Calculated properties

A vacancy of Ga next to interstitial F in wurtzite GaN (P63mc) (charge +1, spin 3/2, about C3v symmetry, nucleus: Ga with 4 N at 1.92 to 1.94 Å, 1.92 Å from the atom with the most spin, mean of 6 alike) was studied in DD-PBE0 on HSE06 geometries (remark: a state with opposed spins is lower; the ground state is unsure), where its nuclear quadrupole coupling constant (NQCC) of gallium-69 equals 9.71 MHz and its ∫(ρ↑ − ρ↓) dV over the atom's Voronoi cell equals -0.004 electrons.